Calculated properties

silicon (100) surface in the 2×1 reconstruction with one fluorine atom at each end of every dimer, etch step (*O)2(*SiF)SiF + HF(g) → (*O)(*SiF)SiF2 + *OH (HF breaking the Si-O back bond; O inserted in two of its back bonds), 1.18 nm² cell by r2SCAN+rVV10 (remark: not checked against measurements) -> adsorption energy E_ads before reaction (negative = exothermic) -0.37 eV, E(product) − E(separated reactants) -0.62 eV